First-principles data

Compound & Symmetry & Method & Phonon-limited resistivity at 300 K along the best direction [μΩ cm] & Ratio of the highest to the lowest resistivity by direction & Phonon-limited resistivity at 77 K by Ziman's formula [μΩ cm] & Rise of the phonon-limited resistivity with temperature at 300 K [% per K] & Drude lifetime of the electrons at 300 K [fs] & Plasma energy in PBEsol [eV] \\
\hline
Ir1 Zr1 & Pnma, #62 & PBEsol & 35.42 & 1.14 & 6.86 & 0.352 & 10.6 & 3.52 \\
Ge4 Sc2 Ta3 & Pnma, #62 & PBEsol & 64.39 & 1.49 & 10.53 & 0.369 & 17.6 & 1.93 \\